Computed values

orthorhombic NaCu2O2 (sodium copper oxide) [#62]
functional: r²SCAN
formation energy: -1.00 eV/atom

monoclinic Ca8Pt2Si (calcium platinum silicide) [#8]
functional: r²SCAN
formation energy: -0.51 eV/atom

rhombohedral BaMg2Pd2Ga2 intermetallic [#166]
functional: r²SCAN
formation energy: -0.55 eV/atom

Zr3Co6Ga2 [Im-3m]
functional: r²SCAN
formation energy: -0.33 eV/atom